DFT results

Nb4Ru (R-3m) / DFT (r2SCAN) / density of states within about 0.4 eV of the Fermi level: 0.651 states/eV per atom / highest zone-centre vibration of the computed cell: 243.2 cm⁻¹
Ca₂La₂Ru (#123) / optB88-vdW / density of states within about 0.4 eV of the Fermi level: 0.939 states/eV per atom
VPd2Zn (Cmmm) / HSEsol / density of states within about 0.4 eV of the Fermi level: 0.419 states/eV per atom
Mn₃InC (#221) / hybrid DFT (HSE06) / density of states within about 0.4 eV of the Fermi level: 0.193 states/eV per atom / spin polarisation near the Fermi level: 10.08 % / largest spin moment on one atom: 3.886 μB